Formula	Symmetry	System	Functional	Remark	Result
hexagonal HfNi7	P-6m2	-	rVV10	-	near-Fermi-level density of states (DOS, window half-width ≈ 0.2 eV) 1.591 states/eV per atom; electron spin polarization in an energy window around EF -38.20 %; largest local spin magnetic moment μ_spin 0.248 μ_B
orthorhombic LiCoN	Pmn2_1	-	r²SCAN	-	near-Fermi-level density of states (DOS, window half-width ≈ 0.2 eV) 0.459 states/eV per atom
trigonal Al3As2Se	P-3m1	-	HSE	-	near-Fermi-level density of states (DOS, window half-width ≈ 0.2 eV) 0.146 states/eV per atom
orthorhombic Ir2AgRu4	Imm2	at 2 GPa	vdW-DF3-opt2	-	near-Fermi-level density of states (DOS, window half-width ≈ 0.2 eV) 0.994 states/eV per atom
cubic Fe7Ru	Fm-3m	-	r²SCAN	doubtful: the average over energy may be far from the value at the Fermi level itself, and can even change the other way	near-Fermi-level density of states (DOS, window half-width ≈ 0.2 eV) 0.822 states/eV per atom
Pd2Si	P-62m	-	DFT-LDA	-	near-Fermi-level density of states (DOS, window half-width ≈ 0.2 eV) 0.211 states/eV per atom
orthorhombic Zr2CoNi	Amm2	-	GGA-PBEsol	-	near-Fermi-level density of states (DOS, window half-width ≈ 0.2 eV) 0.833 states/eV per atom; mean magnitude of the group velocity on the Fermi surface 3.080 10⁵ m/s
rhombohedral MgTi2C	R-3m	+5.4% shear strain between [11-20] and [0001]	v2-sregTM	-	near-Fermi-level density of states (DOS, window half-width ≈ 0.2 eV) 0.464 states/eV per atom; mean magnitude of the group velocity on the Fermi surface 3.051 10⁵ m/s
tetragonal YSc2As3	I4/mmm	on the lattice of YSc2Sb3	vdW-DF-cx	-	near-Fermi-level density of states (DOS, window half-width ≈ 0.2 eV) 0.110 states/eV per atom
rhombohedral Ba2Rh2Zn	R-3m	-	vdW-DF-C09	-	near-Fermi-level density of states (DOS, window half-width ≈ 0.2 eV) 0.937 states/eV per atom
rhombohedral AgCu2Al4	R-3m	-	r2SCAN+SOC	-	near-Fermi-level density of states (DOS, window half-width ≈ 0.2 eV) 0.332 states/eV per atom
cubic Cd2Pb	Fm-3m	on the lattice of Mg2Pb	DFT-LDA	-	near-Fermi-level density of states (DOS, window half-width ≈ 0.2 eV) 0.295 states/eV per atom; mean magnitude of the group velocity on the Fermi surface 10.33 10⁵ m/s
SrAuAs	P-6m2	+2.4% biaxial strain in the (0001) plane	GGA-PBEsol	-	near-Fermi-level density of states (DOS, window half-width ≈ 0.2 eV) 0.047 states/eV per atom; energy relative to the unstrained structure 15.74 meV per atom; mean in-plane normal stress in the tension-positive convention 4.241 GPa
ScSbS	P4/nmm	-	HSE	doubtful: the k-mesh, or the interpolation on it, may be too coarse	near-Fermi-level density of states (DOS, window half-width ≈ 0.2 eV) 0.056 states/eV per atom
tetragonal CaAg6Ge2	P4/mmm	-2% biaxial strain in the (001) plane	HSE	-	near-Fermi-level density of states (DOS, window half-width ≈ 0.2 eV) 0.255 states/eV per atom; mean in-plane normal stress in the tension-positive convention -1.765 GPa
tetragonal Cr3Al4	I4/mmm	-0.8% biaxial strain in the (001) plane	SCAN	-	near-Fermi-level density of states (DOS, window half-width ≈ 0.2 eV) 0.326 states/eV per atom; electron spin polarization in an energy window around EF -18.86 %; largest local spin magnetic moment μ_spin 2.259 μ_B; energy relative to the unstrained structure 1.173 meV per atom; mean in-plane normal stress in the tension-positive convention -2.194 GPa
tetragonal MgTiRh4Zn2	P4/mmm	+2.4% shear strain between [100] and [001]	HSE	-	near-Fermi-level density of states (DOS, window half-width ≈ 0.2 eV) 0.292 states/eV per atom
Ca3Y	Cmmm	at 6 GPa	TPSS	-	near-Fermi-level density of states (DOS, window half-width ≈ 0.2 eV) 1.591 states/eV per atom; mean magnitude of the group velocity on the Fermi surface 1.626 10⁵ m/s
Y6C2N	C2/m	-1.5% biaxial strain in the (010) plane	GGA-PBEsol	-	near-Fermi-level density of states (DOS, window half-width ≈ 0.2 eV) 0.895 states/eV per atom; energy relative to the unstrained structure 4.389 meV per atom; mean in-plane normal stress in the tension-positive convention -2.245 GPa
monoclinic GaB3NP3	Pm	-	GGA-PBEsol	-	near-Fermi-level density of states (DOS, window half-width ≈ 0.2 eV) 0.103 states/eV per atom
rhombohedral CdZn4Te5	R-3m	-	TASK	doubtful	near-Fermi-level density of states (DOS, window half-width ≈ 0.2 eV) 0.351 states/eV per atom
rhombohedral Mg2InN	R-3m	-	HSE	-	near-Fermi-level density of states (DOS, window half-width ≈ 0.2 eV) 0.169 states/eV per atom; mean magnitude of the group velocity on the Fermi surface 6.370 10⁵ m/s; modulus of rigidity (Hill average) 34.73 GPa; VRH Young's modulus 88.49 GPa; elastic stiffness constant C11 178.7 GPa; elastic stiffness constant C12 43.75 GPa
hexagonal AgNiS2	P6_3/mmc	-	v2-sregTM	doubtful	near-Fermi-level density of states (DOS, window half-width ≈ 0.2 eV) 0.624 states/eV per atom
tetragonal TiNi4In3	I4/mmm	-	AM05	-	near-Fermi-level density of states (DOS, window half-width ≈ 0.2 eV) 0.448 states/eV per atom
monoclinic Cr4Mo3	C2/m	+2.25% biaxial strain in the (001) plane, other dimensions held	r²SCAN	-	near-Fermi-level density of states (DOS, window half-width ≈ 0.2 eV) 0.705 states/eV per atom; energy relative to the unstrained structure 24.86 meV per atom; mean in-plane normal stress in the tension-positive convention 12.81 GPa
rhombohedral TaHf2C2	R-3m	on the lattice of TaV2C2	GGA-PBEsol	-	near-Fermi-level density of states (DOS, window half-width ≈ 0.2 eV) 0.400 states/eV per atom
CrPt4Zn	P4/mmm	-	HSE	not the ground state	near-Fermi-level density of states (DOS, window half-width ≈ 0.2 eV) 0.361 states/eV per atom; electron spin polarization in an energy window around EF 14.67 %; largest local spin magnetic moment μ_spin 3.238 μ_B
cubic MnCuCoAl	F-43m	-	HSE12s	-	near-Fermi-level density of states (DOS, window half-width ≈ 0.2 eV) 0.215 states/eV per atom; electron spin polarization in an energy window around EF 6.11 %; largest local spin magnetic moment μ_spin 4.339 μ_B
Ti2FeCu	P4/mmm	-	GGA-PBEsol	-	near-Fermi-level density of states (DOS, window half-width ≈ 0.2 eV) 0.971 states/eV per atom; mean magnitude of the group velocity on the Fermi surface 2.390 10⁵ m/s; modulus of rigidity (Hill average) 50.11 GPa; VRH Young's modulus 137.1 GPa; elastic stiffness constant C11 258.3 GPa; elastic stiffness constant C12 131.5 GPa
tetragonal AgMnSi	P4/nmm	-	GGA-PBEsol	-	near-Fermi-level density of states (DOS, window half-width ≈ 0.2 eV) 0.389 states/eV per atom; electron spin polarization in an energy window around EF -43.45 %; modulus of rigidity (Hill average) 24.42 GPa; VRH Young's modulus 69.08 GPa; elastic stiffness constant C11 179.0 GPa; elastic stiffness constant C12 97.93 GPa
rhombohedral BiNiO3 (bismuth nickelate)	R-3c	-	r²SCAN	-	near-Fermi-level density of states (DOS, window half-width ≈ 0.2 eV) 0.378 states/eV per atom
tetragonal InAl4N2P3	I-4m2	-	GGA-PBEsol	-	near-Fermi-level density of states (DOS, window half-width ≈ 0.2 eV) 0.100 states/eV per atom